With MACE-MPA-0 (machine-learned potential), we obtain for WMg3O6 (R3, No. 146) a bulk modulus of 140 GPa. Calculations on Al4CN2O (I-42m, No. 121) with SevenNet-l3i5 (machine-learned potential) yield an elastic constant C44 of 120.1 GPa, a Poisson's ratio (Hill average) of 0.283, a longitudinal speed of sound in a polycrystal of 9.670 km/s, a transverse speed of sound in a polycrystal of 5.323 km/s and an elastic Debye temperature of 792.6 K.